Computed values

Pd3Te2 (Cmcm, orthorhombic) by hybrid DFT (HSE06) => mean density of states in a window of roughly ±0.4 eV centred on EF 0.424 states/eV per atom
tetragonal PtS, Sn_{S} defect, 1 in 16 by DFT (r2SCAN) => total magnetic moment per cell 1.999 Bohr magnetons, maximum site-projected spin moment 0.176 Bohr magnetons
CaTiF6 (Fm-3m, cubic) by HSE12s => calculated direct band gap 7.668 eV
FeCo5Pd (R3m, rhombohedral) by MACE-MPA-0 (machine-learned potential) => stiffness matrix element C44 62.27 GPa, Voigt-Reuss-Hill Poisson ratio ν_VRH 0.314, polycrystalline longitudinal sound velocity 5.479 km s⁻¹, speed of sound (shear waves, polycrystal) 2.856 km s⁻¹, Debye temperature from elastic constants 416.6 K
InGaS2 (Cm, monoclinic) by rev-vdW-DF2 (remark: doubtful: it relaxed to a cell whose proportions differ from the given one's by over 8%) => cell volume per atom 22.2 Å³/atom
Rh5Co (P-3m1, trigonal) by hybrid DFT (HSE06) => magnetization M 0.60 μB/atom
MgGa2GeO6 (C2/c, monoclinic), (110) surface, 12.9 Å film by HSEsol (remark: doubtful: it includes the strain energy of another functional's geometry) => surface energy σ 1.09 J m⁻²
Pt3Cu2Al10 (C2/m, monoclinic) by DFT (r2SCAN) => a 7.137 Å, unit cell dimension b 4.121 Å, c 17.12 Å
orthorhombic SiSe2, W_{Si} defect, 1 in 16 by HISS (remark: doubtful) => calculated largest gap near EF 1.861 eV [experimental value: undoped SiSe2 (phase not stated): band gap = 2.4 eV]
HfTiV2O8 (Cmmm, orthorhombic) by MACE-MPA-0 (machine-learned potential) => lowest q = 0 optical phonon frequency ν_opt (minus sign if imaginary) -107.8 cm⁻¹
MgCdSSe (P4/mmm, tetragonal) by PET-OMAD-S (machine-learned potential) => Hill-averaged shear modulus GH 37.95 GPa, Hill Young's modulus EH 96.91 GPa, stiffness matrix element C11 123.3 GPa, stiffness matrix element C12 53.84 GPa, stiffness matrix element C13 41.59 GPa, stiffness matrix element C33 131.2 GPa
PbCdS2 (P1), Zn substituting for Cd (site 3 of 3), 1 in 6 by MACE-MPA-0+D3(BJ) (machine-learned potential) => ΔE_sub 0.26 eV